DFT results

Formula, Symmetry, Case, Theory, Remark, Result, expt.
ReO3-type tungstic oxide, -, "neutral missing O atom, 32-atom supercell", vdW-DF, "doubtful: the moment doesn't fit the electron count, so bands are partly filled on this k-mesh", total magnetization of the cell 0.664 Bohr magnetons; largest atomic spin magnetic moment 0.134 Bohr magnetons, -
Ag (elemental silver), -, "(311) surface plane, 12.5 Å slab", EAM (force field), -, surface energy σ 0.8 J m⁻², Ag (Fm-3m): mean surface energy 1.13 J/m² (solid-vapor)
NiCo2Ge2, P3m1, "(11-20) surface, 3.8 Å film", PW91, -, "near-Fermi-level density of states (DOS, window half-width ≈ 0.2 eV) 1.182 states/eV per atom", -
FeGa, No. 221, "(110) surface plane, 6.1 Å slab", r²SCAN, -, surface energy σ 0.9 J m⁻², -
In4Al2As5N, No. 8, -, GGA-PBE, -, formation energy -0.3 eV per atom, -
anatase titania, -, "(110) surface plane, 6.7 Å slab", GGA-PBEsol, -, E_vac − E_CBM 4.3 eV, "TiO2 (anatase, I41/amd): electron affinity 3.9 eV"
In2GaAlSe3S3, No. 1, -, r²SCAN, -, electron effective mass m* 0.08 m_0, -
SrPd5, No. 191, "La replacing Sr, 1 in every 6 substituted", GGA-PBEsol, -, substitution energy E_sub -1.3 eV, -
NiAs-type chromium(II) telluride, No. 194, -, GGA-PBEsol, -, "near-Fermi-level density of states (DOS, window half-width ≈ 0.2 eV) 0.728 states/eV per atom; spin polarization around the Fermi energy 38.77 %; largest atomic spin magnetic moment 3.023 Bohr magnetons", "ordered moment 2.45 μB (NiAs type, for Cr)"
ThPd4Al8, No. 139, "Zn replacing Pd, x_Zn = 25%", optB86b-vdW, -, "near-Fermi-level density of states (DOS, window half-width ≈ 0.4 eV) 0.317 states/eV per atom", -
Ga4SnSiO10, No. 38, "N replacing O (site 2 of 6), x_N = 10%", GGA-PBE, -, total magnetization of the cell 1 Bohr magnetons; largest atomic spin magnetic moment 0.881 Bohr magnetons, -
CsNaF2, No. 166, "(11-20) surface plane, 3.8 Å slab", HSEsol, -, calculated E_gap 6.3 eV, -